wurtzite-type Al0.67Sc0.33N with lanthanum substituted on 16.7% of the cation sites, (0001) layer biaxially strained by -3%, one Al24Sc16La8N48 quasirandom cell, no configurational averaging by PBEsol (remark: not checked against measurements) → unit-cell edge length a 3.317 Å, cell parameter c 5.327 Å